Calculated properties

formula	space group	case	functional	remark	result	observed
orthorhombic ordered W<sub>2</sub>Al<sub>0.5</sub>Ga<sub>0.5</sub>	No. 65	-	LAK	doubtful: the average over energy may be far from the value at the Fermi level itself, and can even change the other way	mean density of states in a window of roughly ±0.4 eV centred on E<sub>F</sub> 0.590 states/eV per atom	-
tetragonal Fr<sub>2</sub>ZnF<sub>5</sub>	No. 123	uniaxial strain ε = -1% along [110]	PET-MAD-S 1.6 (machine-learned potential)	without LO-TO splitting	highest phonon wavenumber at q = 0 (without LO–TO splitting) 360 cm⁻¹	-
tetragonal NbNi<sub>2</sub>Si<sub>2</sub>	No. 139	-	GGA-PBEsol	-	V/N 12.7 Å3/atom	-
Cd3S2Te	Imm2	-	MACE-MPA-0 (machine-learned potential)	-	V/N 29.3 Å3/atom	-
BaSrPt2O6	Amm2	-	MACE-MPA-0 (machine-learned potential)	-	enthalpy of formation -1.58 eV/atom	-
Cu2InAlS4	I-42m	-4.5% uniaxial strain along [001], other dimensions held	HSE	-	computed minimum direct band gap 1.880 eV; elastic strain energy 12.88 meV/atom; uniaxial stress (+ tensile, − compressive) -4.709 GPa	-
triclinic Al<sub>3</sub>Ga<sub>5</sub>Si<sub>4</sub>O<sub>20</sub>	No. 1	-	SevenNet-0 (machine-learned potential)	-	enthalpy of formation -2.51 eV/atom	-
YTaO4	I41/amd	-	r²SCAN	-	ρ<sub>calc</sub> 6.305 g/cm³; average nearest-neighbor distance ⟨d<sub>NN</sub>⟩ 1.921 Å; a 7.254 Å; unit-cell parameter c 6.683 Å; ⟨d⟩ from the Ta site to its 4 NNs 1.850 Å	YTaO4 (phase not stated): density 7.5 g/cm³ (Nb-activated phosphor)
tetragonal HfTa<sub>2</sub>N	No. 129	under an applied pressure of 6 GPa	GGA-PBEsol	-	lowest Γ-point phonon frequency excluding acoustic modes (imaginary reported as negative) 72.90 cm⁻¹	-
cubic MnIrCoGe	No. 216	under an applied pressure of 6 GPa	GGA-PBEsol	-	V/N 12.4 Å3/atom	-
tetragonal BaYAu<sub>2</sub>	No. 123	-	LDA+SOC	doubtful	mean density of states in a window of roughly ±0.2 eV centred on E<sub>F</sub> 0.772 states/eV per atom	-
orthorhombic copper(I) dicyanamide	No. 63	-	optB88-vdW	-	computed minimum direct band gap 2.280 eV	-
scheelite lutetium orthoniobate	No. 88	-	r²SCAN	-	a 5.134 Å; unit-cell parameter c 10.82 Å; ρ<sub>calc</sub> 7.731 g/cm³; average nearest-neighbor distance ⟨d<sub>NN</sub>⟩ 1.944 Å; shortest Lu–neighbor distance in the first coordination shell 2.286 Å; maximum distance from Lu to its first-shell neighbors 2.339 Å	-
monoclinic Sc<sub>2</sub>SnSiO<sub>7</sub>	No. 8	at the lattice parameters of Sc<sub>2</sub>SnGeO<sub>7</sub>	RS-DDH	-	computed electronic band gap 6.66 eV	-
Y3Sc2GaN6	P3m1	-	RPA@r2SCAN	doubtful: it includes the strain energy of another functional's geometry	enthalpy of formation -1.60 eV/atom	-
ScMoCr4	F-43m	-	GGA-PBEsol	-	V/N 13.4 Å3/atom	-
ZrNbWPd	Immm	+2% uniaxial strain along [010]	GGA-PBEsol	-	mean density of states in a window of roughly ±0.2 eV centred on E<sub>F</sub> 0.816 states/eV per atom; elastic strain energy 3.496 meV/atom; uniaxial stress (+ tensile, − compressive) 3.187 GPa	-
NiAs-type magnesium selenide	-	biaxial ε<sub>∥</sub> = -0.75%, (0001) plane	MS0	-	V/N 20.2 Å3/atom	-
tetragonal Mg<sub>2</sub>Sc<sub>2</sub>Au<sub>3</sub>Zn	No. 115	-	PET-OMat-S (machine-learned potential)	-	V/N 18.5 Å3/atom	-
tetragonal WPtAu	No. 129	-	r²SCAN	-	c<sub>33</sub> 278.2 GPa; c<sub>44</sub> 37.56 GPa; Poisson's ratio ν<sub>H</sub> in the Hill approximation 0.384; polycrystalline longitudinal elastic wave velocity v<sub>l</sub> 3.883 km/s; aggregate shear-wave velocity V<sub>S</sub> 1.685 km/s; Debye temperature from elastic wave velocities 224.0 K	-
BeGaB	F-43m	-	GGA-PBEsol	without LO-TO splitting	highest phonon wavenumber at q = 0 (without LO–TO splitting) 460 cm⁻¹	-
rhombohedral Ti<sub>3</sub>O	No. 167	-	r2SCAN+SOC	-	mean density of states in a window of roughly ±0.2 eV centred on E<sub>F</sub> 0.502 states/eV per atom	-
hexagonal TaTiSi	No. 189	at the lattice parameters of ZrTiSi	r2SCAN+rVV10	-	mean density of states in a window of roughly ±0.2 eV centred on E<sub>F</sub> 0.848 states/eV per atom	-
tetragonal Ag<sub>2</sub>TlBSe<sub>4</sub>	No. 82	-	PET-OMAD-S (machine-learned potential)	-	arithmetic mean of the Voigt and Reuss shear moduli 17.54 GPa; modulus of elasticity (Hill average) 47.97 GPa; c<sub>11</sub> 78.36 GPa; c<sub>12</sub> 52.63 GPa; c<sub>13</sub> 52.21 GPa; c<sub>33</sub> 73.34 GPa	-